Calculated properties

tetragonal BeAg2GeS4 (space group I-42m) by LDA → compression modulus 82 GPa